Y3Pd2 (100) surface (space group P4/mbm), 7.7 Å slab by r2SCAN+D3(BJ) -> mean density of states in a window of roughly ±0.2 eV centred on E_F 1.074 states/eV per atom
ScNi (110) surface (space group Pm-3m), 17.7 Å slab by LDA -> vacuum work function 3.7 eV
RbBa2TaO5 (space group Immm), (100) surface, 6.1 Å film by HSE06 -> nearest-neighbor distance averaged over all atoms 2.235 Å, vertical distance between the film's topmost and bottommost nuclei 4.183 Å, shortest interatomic distance 1.899 Å
TlGaSe2 (space group I4/mcm) by r2SCAN+rVV10 -> polycrystalline shear modulus in the Voigt-Reuss-Hill approximation 16.14 GPa, E_Hill 41.94 GPa, C11 51.29 GPa, C12 20.46 GPa, C13 20.25 GPa, C33 102.0 GPa
YRh2NiB (space group P2/m), substitutional silver on the nickel site (AgNi), 1 of 6 replaced by HISS -> mean density of states in a window of roughly ±0.4 eV centred on E_F 0.209 states/eV per atom
TiMo3Se7Te (space group P1), neutral oxygen in an interstitial position (O_i), 24-atom host supercell by SOGGA11 -> mean density of states in a window of roughly ±0.4 eV centred on E_F 0.187 states/eV per atom
MgSc2B6 (10-10) surface (space group P6/mmm), 14.0 Å slab by WC (remark: doubtful: it includes the strain energy of another functional's geometry) -> E_surf 3.3 J/m2
Ga3Al3N5P (space group Cm) by PBEsol -> mean density of states in a window of roughly ±0.4 eV centred on E_F 0.029 states/eV per atom
La2YPt2 (space group P4/mbm), neutral O interstitial, 30-atom cell, from the pure elements by PBEsol -> formation energy E_f -5.6 eV
CaNi4O8 (space group R-3m), Sb substituting for Ni (site 2 of 2), 1 in 8 by LDA (remark: doubtful: it includes the strain energy of another functional's geometry) -> substitution energy -1.3 eV
ErAgW2O8 (space group C2/m) by HSE06 -> calculated E_LUMO − E_HOMO 4.416 eV, maximum local spin moment 2.960 μ_B
Ge7Si2C3 (space group Cm), neutral Si-on-Ge antisite (site 4 of 7), 36-atom cell by r²SCAN -> mean density of states in a window of roughly ±0.4 eV centred on E_F 0.049 states/eV per atom